DFT results

Crystal; Space group; Functional; Hubbard-I promotion energy of an f electron into empty conduction states [eV]
UZrB24; R-3m; DFT (PBEsol); 3.2